First-principles data

1. monoclinic MgSiO3 (#12): PBEsol density ρ 3.32 g/cm3, energy relative to competing phases 38 meV/atom [experimental value: MgSiO3 (enstatite, Pbca): density = 3190 kg/m³]
2. triclinic InNi7Ag23KF48 (#2): r²SCAN+U density ρ 6.04 g/cm3, energy relative to competing phases 26 meV/atom, electronic density of states at the Fermi level N(E_F) 0.29 per eV per atom